r2SCAN meta-GGA gives rhombohedral ScInAl2O6 (space group R3) (remark: doubtful: it includes the strain energy of another functional's geometry) a formation energy referenced to the R3c phases of InAlO3 and ScAlO3 of 3.949 meV per atom.